Calculated properties

When an unsupported nanowire of diameter 0.46 nm with its axis along [100], made of tantalum (Im-3m) (3 atoms per unit cell) is calculated with RPBE on rescaled r2SCAN geometries (remark: this method missed its lab check on elements' work functions), the work function Φ is 3.53 eV.

When a free-standing 0.43 nm thick (110) film of Al3Sc (Pm-3m) (3 atomic layers, both faces Al-terminated) is calculated with RPBE on rescaled r2SCAN geometries (remark: this method missed its lab check on elements' work functions), the work function Φ is 4.17 eV.

When an adlayer of NH2 on Si-terminated tetragonal MoSi2(112) (1.24 nm² cell) is calculated with rev-vdW-DF2 (remark: the surface itself rearranges; at best metastable in rev-vdW-DF2), the Φ at 16.9 adsorbates per nm² is 2.26 eV, the adsorbate Bader charge, averaged over the adlayer, at 16.9 adsorbates/nm² is -0.78 e, the Φ at 17.7 adsorbates per nm² is 1.99 eV and the adsorbate Bader charge, averaged over the adlayer, at 17.7 adsorbates/nm² is -0.79 e.

When coherently strained Pd on Cu(110) (coverage of 1 monolayer) is calculated with r2SCAN+rVV10, the Φ is 4.78 eV, the shortest distance between the first layer and substrate Cu atoms is 2.57 angstrom, the QTAIM (Bader) charge per atom of the first layer is -0.21 e, the layer-resolved Hirshfeld spin moment per atom of the top layer, absolute value is 0.00 μ_B and the top-layer ε_d relative to E_F is -2.00 eV.

When an overlayer of CH3C on Si-terminated Mo3Si(110) (supercell area of 1.35 nm²) is calculated with rev-vdW-DF2, the Φ at 9.6 adsorbates per nm² is 3.60 eV, the adsorbate Bader charge, averaged over the adlayer, at 9.6 adsorbates/nm² is -1.19 e, the Φ at 10.3 adsorbates per nm² is 3.68 eV, the adsorbate Bader charge, averaged over the adlayer, at 10.3 adsorbates/nm² is -1.15 e, the Φ at 11.8 adsorbates per nm² is 3.56 eV and the adsorbate Bader charge, averaged over the adlayer, at 11.8 adsorbates/nm² is -1.17 e.

We ran r2SCAN on a freestanding 0.4 nm (001) film of dimolybdenum nitride (I41/amd) (thickness of 6 atomic planes) (remark: this method missed its lab check on elements' work functions) and found that its work function Φ is 3.46 eV.

When a pseudomorphic V overlayer on bare θ-TaN(0001)-Ta (2 ML) is calculated with r2SCAN+rVV10 (remark: the slab's magnetism may be an artefact), the Φ is 3.67 eV, the shortest distance between the first layer and substrate Ta atoms is 2.68 angstrom, the QTAIM (Bader) charge per atom of the first layer is 0.20 e, the layer-resolved Hirshfeld spin moment per atom of the top layer, absolute value is 2.16 μ_B and the top-layer ε_d relative to E_F is 0.76 eV.

When a freestanding 1.78 nm (101) film of tungsten disilicide (I4/mmm) (18 atomic layers, Si termination top and bottom, bulk-truncated d_12(Si–W) = 0.99 Å) is calculated with r2SCAN (remark: this method missed its lab check on elements' work functions), the work function Φ is 5.13 eV.

When a free-standing 1.1 nm thick (100) film of CuAl2 (I4/mcm) (11 atomic layers, both faces Al-terminated and cut 1.09 Å above the next Al layer) is calculated with RPBE on rescaled r2SCAN geometries (remark: this method missed its lab check on elements' work functions), the work function Φ is 4.35 eV.

We ran r2SCAN on a freestanding 0.68 nm (110) film of iridium (Fm-3m) (thickness of 5 atomic planes) (remark: this method missed its lab check on elements' work functions; magnetic here, unlike the bulk, perhaps spuriously) and found that its work function Φ is 4.66 eV.

We ran rev-vdW-DF2 on CH3C adsorbed on Mo(111) (supercell area of 1.2 nm²) (remark: at best metastable in rev-vdW-DF2) and found that its Φ at 10.0 adsorbates per nm² is 3.23 eV, its adsorbate Bader charge, averaged over the adlayer, at 10.0 adsorbates/nm² is -0.83 e, its Φ at 10.8 adsorbates per nm² is 3.31 eV and its adsorbate Bader charge, averaged over the adlayer, at 10.8 adsorbates/nm² is -0.80 e.

When a full inhibitor layer of aniline (bound by aniline + OH* → C6H6N* + H2O) on disordered RuO2 layer on Ru(0001), with 3.8 OH per nm² (a model of ruthenium's native oxide) (1.57 nm² cell, 3.8 molecules per nm²) is calculated with r2SCAN+rVV10 (remark: one patch of a glass that a learned potential made; sensitive to the site), the Φ is 4.06 eV.

When Co(0001) bearing an EtCp adlayer (supercell area of 1.33 nm²) is calculated with rev-vdW-DF2, the Φ at 0.8 adsorbates per nm² is 4.40 eV, the adsorbate Bader charge, averaged over the adlayer, at 0.8 adsorbates/nm² is -0.45 e, the Φ at 1.5 adsorbates per nm² is 3.90 eV, the adsorbate Bader charge, averaged over the adlayer, at 1.5 adsorbates/nm² is -0.52 e, the Φ at 2.3 adsorbates per nm² is 3.58 eV and the adsorbate Bader charge, averaged over the adlayer, at 2.3 adsorbates/nm² is -0.59 e.

When free-standing graphene with a divacancy whose 4 rim atoms are replaced by O (supercell containing 70 atoms, periodic in-plane) is calculated with r2SCAN+rVV10, the work function is 3.96 eV.

We ran rev-vdW-DF2 on NH-covered Si-terminated C54-TiSi2(111) (supercell area of 1.36 nm²) (remark: the surface itself rearranges) and found that its Φ at 13.2 adsorbates per nm² is 2.78 eV, its adsorbate Bader charge, averaged over the adlayer, at 13.2 adsorbates/nm² is -1.51 e, its Φ at 15.4 adsorbates per nm² is 2.96 eV, its adsorbate Bader charge, averaged over the adlayer, at 15.4 adsorbates/nm² is -1.49 e, its Φ at 16.1 adsorbates per nm² is 2.94 eV and its adsorbate Bader charge, averaged over the adlayer, at 16.1 adsorbates/nm² is -1.48 e.

When pseudomorphic V on clean W-terminated WC(0001) (2 ML) is calculated with r2SCAN+rVV10, the Φ is 3.74 eV, the shortest distance between the first layer and substrate W atoms is 2.63 angstrom, the QTAIM (Bader) charge per atom of the first layer is 0.32 e, the layer-resolved Hirshfeld spin moment per atom of the top layer, absolute value is 1.85 μ_B and the top-layer ε_d relative to E_F is 0.72 eV.